Compound & Symmetry & Case & Method & Remark & Result \\
\hline
Ce-substituted rutile TiO2 (4 Ce_Ti per 8-f.u. cell) & - & disorder modeled by one unstressed quasirandom cell, P1 space group, ideal rutile frame with b ≥ a & DFT (PBEsol) & not checked against measurements; the rutile cell is partly reconstructed & lattice parameter along the a axis 4.813 Å; lattice parameter b 4.827 Å; lattice parameter c 3.341 Å; volume per formula unit 38.56 Å^3; maximum deviation of the cell angles from 90° 6.3 deg \\
bare CoSi2(111), ending in a Si-Co-Si trilayer & - & Si atom (in C8H21N2Si; bonded to H and 2 N, and to Co of the surface) of reacted SiH2(NEt2)2 (split into C8H21N2Si (on Co and Si) and H (on Co)), coverage 0.91 per nm² & r2SCAN on r2SCAN+rVV10 geometries & other products may be lower & Bader effective charge of silicon in the ground state 2.09 e; net Bader charge of the core-ionized silicon atom, core-hole charge included 1.36 e; Bader electrons gained by the adsorbate upon core-hole creation (overestimates the charge transfer) 1.07 \\
gas-phase dissociation Pt(MeCp)Me3 → Pt(MeCp)Me2 + CH3 & - & - & r2SCAN-D4//ωB97X-D3(BJ) & not checked against measurements & 0 K bond dissociation energy 2.05 eV \\
the gas-phase dissociative electron attachment e⁻ + SeMe(SH) → Se(SH) + CH3⁻ & - & - & B2GP-PLYP-D3(BJ)//ωB97X-D3(BJ) & not checked against measurements & thermodynamic threshold energy at 0 K 2.36 eV \\
atomic F adsorbed on Ru(0001) precovered with 23.6 B per nm² & - & 1.02 nm² cell & r2SCAN+rVV10//rev-vdW-DF2 & the same calculation in rev-vdW-DF2 missed its lab check on clean surfaces; the surface itself rearranges; the layer rearranges into a lower form than its reference; the search may have missed a lower arrangement of the layer & adsorption energy ΔE_ads (exothermic negative) -5.00 eV; change in adsorption energy relative to the clean surface (positive = weaker binding) -0.78 eV \\
wurtzite GaN & P63mc & O migration by the interstitial mechanism, path: the lowest for long-range travel within one plane, charge 0 & r2SCAN meta-GGA & not checked against measurements & migration energy 1.78 eV \\
isolated neutral Cr–Tl diatomic system & - & energies in the center-of-mass system, collision at zero impact parameter, lowest state found & scalar-relativistic Hartree-Fock & not checked against measurements; lacks spin-orbit coupling, which matters here & distance of closest approach at 1 eV 2.335 Å; distance of closest approach at 3 eV 2.083 Å; distance of closest approach at 10 eV 1.772 Å; distance of closest approach at 30 eV 1.477 Å; distance of closest approach at 100 eV 1.159 Å \\
short-circuited CoAl/BaTiO3/CoAl (001) heterostructure with Co-terminated CoAl and with BaTiO3 in the tetragonal P4mm phase & - & 16 cation planes thick, ending in TiO2 below and BaO above, CsCl-type CoAl strained to fit the film, abrupt single-domain model, polarized away from the top interface, planes counted from the interface that the polarization points away from & r2SCAN+rVV10 & not checked against measurements & out-of-plane polar displacement of cations relative to anions in cation layer 1 0.26 Å; out-of-plane polar displacement of cations relative to anions in cation layer 2 0.07 Å; out-of-plane polar displacement of cations relative to anions in cation layer 3 0.12 Å; out-of-plane polar displacement of cations relative to anions in cation layer 4 0.11 Å; out-of-plane polar displacement of cations relative to anions in cation layer 5 0.10 Å; out-of-plane polar displacement of cations relative to anions in cation layer 6 0.11 Å \\
Ir(Me-amd)(CO)2 adsorbed on Ir(111) & - & Me-amd: N,N'-dimethylacetamidinate & detailed balance with unit sticking on optB88-vdW//rev-vdW-DF2 & the same calculation in rev-vdW-DF2 missed its lab check on binding energies & log₁₀ of the desorption rate coefficient in s⁻¹ at 200 °C -16.3; log₁₀ of the desorption rate coefficient in s⁻¹ at 300 °C -10.2; log₁₀ of the desorption rate coefficient in s⁻¹ at 400 °C -6.0 \\
single Ni adatom on a free-standing pristine 1T-TiS2 monolayer & - & - & rev-vdW-DF2 on r2SCAN+rVV10 geometries & not checked against measurements & barrier to cross the sheet from its landing position 1.97 eV \\
ferroelectric o-phase (Pca21) HfO2 (001) layer between two grounded Au (111) contacts & - & 8 cation planes thick, fcc Au strained to fit the film, abrupt single-domain model, polarization counted from cubic fluorite, at the interface that the polarization points toward & r2SCAN+rVV10 & not checked against measurements; an electrode reconstructed; the film reconstructed here & surface density of contacts between the film's Hf and the electrode's Au 22.9 per nm²; shortest contact distance between film Hf and electrode Au atoms 2.83 Å; interatomic distance averaged over Hf(film)···Au(electrode) contacts 3.27 Å \\
the gas-phase dissociation GaMe2(Me-amd) → GaMe2 + Me-amd & - & Me-amd: N,N'-dimethylacetamidinato & r2SCAN-D4//ωB97X-D3(BJ) & not checked against measurements & 0 K bond dissociation energy 3.96 eV \\